First-principles data

1. Si dangling bond (backed by three O) with added H near the interface of SiO2 on Si(111), 4.8 Å into the a-SiO2 from interface 2: HSE06 hybrid DFT (remark: one site in one model) total spin magnetic moment (q = 0) 0.00 μ_B
2. interstitial O near the interface of amorphous Al2O3 on amorphous InGa3Zn2O8, 2.9 Å into the amorphous Al2O3 from interface 2, bonded to 2 O at charge +2, bonded to 3 Al at charge -2: HSE06 hybrid DFT (remark: one site in one model) total spin magnetic moment (q = -1) 1 μ_B, shortest bond length of the O atom, to Al, charge state -1 1.916 angstrom, q_IAO(O), charge state -1 -0.57 e, peak single-atom spin from Hirshfeld population analysis, on O, in the -1 charge state 0.64 μ_B